ZrPtIn (F-43m), nickel on the platinum site, 1 in 8 by HSE (remark: doubtful: the average over energy may be far from the value at the Fermi level itself, and can even change the other way) => electronic DOS in a window of about ±0.4 eV centered on the Fermi energy 1.034 states/eV per atom
Y2Rh2Zn (Immm), (010) face, 8.7 Å film by r²SCAN+D3(BJ) => theoretical Eg 0.00 eV
eta-Ti4Ni2O, fluorine on the oxygen site, 1 in 4 by r²SCAN => electronic DOS in a window of about ±0.4 eV centered on the Fermi energy 0.720 states/eV per atom, spin polarisation near the Fermi level 24.86 %, net spin magnetic moment per cell 12.95 μB, largest local spin magnetic moment μ_spin 0.538 μB
Pb2Sn2SeTe3 (P1) by GGA-PBEsol => lattice parameter a 4.442 angstrom, unit-cell parameter b 7.673 angstrom, unit-cell parameter c 7.705 angstrom
AuIn8 (I4/mmm), (100) face, 4.9 Å film by r²SCAN => mean nearest-neighbor separation 3.059 angstrom, slab thickness between the outermost nuclei 3.276 angstrom, smallest interatomic separation 2.987 angstrom
CrTiHfN3 (P3m1), (11-20) face, 9.2 Å film by r²SCAN (remark: not the ground state) => magnetic moment per atom 0.39 Bohr magnetons per atom
CdSn2I6 (C2/m), free-standing 2D crystal, 1 layer by r²SCAN+D3(BJ) => formation energy per atom -0.77 eV atom⁻¹
Hf2Nb2VC5 (R3m), W substituting for V, 1 in 4 by LDA => electronic DOS in a window of about ±0.4 eV centered on the Fermi energy 0.316 states/eV per atom
cubic stannous telluride, silicon on the tin site, 1 in 16 by HSE (remark: doubtful: the cells may differ in a second way, such as a distortion that only some of them made, so their differences needn't come from the stated change) => theoretical width of the largest electronic gap close to EF 0.464 eV, theoretical energy gap between occupied and unoccupied states 0.464 eV [observed: undoped SnTe (Fm-3m): band gap 0.18 eV]
Cu5Al4 (I4/mmm) by BEEF-vdW => electronic DOS in a window of about ±0.4 eV centered on the Fermi energy 0.307 states/eV per atom
Ti2WCo (P4/mmm), neutral cobalt-site vacancy, 32-atom cell by r²SCAN => electronic DOS in a window of about ±0.4 eV centered on the Fermi energy 0.864 states/eV per atom, spin polarisation near the Fermi level 5.76 %, largest local spin magnetic moment μ_spin 1.236 μB
SrNb5O8 (P4/m), tantalum on the niobium site (4-fold site), 1 in 10 by optB86b-vdW => electronic DOS in a window of about ±0.4 eV centered on the Fermi energy 0.206 states/eV per atom
CsCl-type GdAl, (110) face, 5.1 Å film by r²SCAN+SOC => vacuum work function 3.07 eV
V9Mo2 (C2/m), (110) face, 7.9 Å film by r²SCAN => γ_surf 2.95 J/m²
YTiF6 (Fm-3m) by GGA-PBEsol => magnetic moment per atom 0.12 Bohr magnetons per atom
La2ScAlO6 (P21/c), Ca substituting for Sc, 1 in 4 by r²SCAN+D3(BJ)-ATM => energy of substitution 5.10 eV
HfPt2Pb (P4/mmm) by GGA-PBEsol (remark: doubtful: the cell and its end members may not have kept one structure) => mixing enthalpy with respect to Pm-3m Hf3Pb and Pm-3m Pt3Pb -322.1 meV/atom
AuAgIn (I4mm), neutral Ag-on-Au antisite, 27-atom cell by r²SCAN+D3(BJ) => electronic DOS in a window of about ±0.4 eV centered on the Fermi energy 0.305 states/eV per atom
KRbLiHgF6 (F-43m) by GGA-PBEsol => B0 44 GPa
2H-CuAlO2 (P63/mmc), Pd substituting for Cu, 1 in 8 by vdW-DF-cx+U+SOC => net spin magnetic moment per cell 0.989 μB, largest local spin magnetic moment μ_spin 0.385 μB, maximum on-site orbital magnetic moment (absolute value) 0.029 μB
Ba3SiS5 (P-43m) by TASK => strong optical absorption onset E_onset at 10 μm⁻¹ 4.841 eV, optical reflectivity at a wavelength of 589 nm 10.79 %, optical constant n at 589 nm 1.979, optical constant k at λ = 589 nm 0.000, optical constant n at 193 nm 2.673, optical constant k at λ = 193 nm 0.471
discandium carbide (P-3m1), cobalt on the scandium site, 1 in 18 by r²SCAN+rVV10 => electronic DOS in a window of about ±0.4 eV centered on the Fermi energy 0.693 states/eV per atom
ordered SnS0.2Se0.8 (C2/m), (110) face, 7.9 Å film by LDA (remark: doubtful: it includes the strain energy of another functional's geometry) => γ_surf 0.57 J/m²
HfTi3Pd4In2Sb2 (C2) by GGA-PBEsol (remark: doubtful) => conduction-band effective mass 1.04 m0